Simulation summary

Compound & Symmetry & Method & Result \\
\hline
Bi12ZrO20 sillenite & - & HSE06 hybrid DFT & computed smallest direct gap 3.937 eV \\
BaVO2H & P4/mmm & LAK & max. atomic spin moment m_s 1.735 Bohr magnetons \\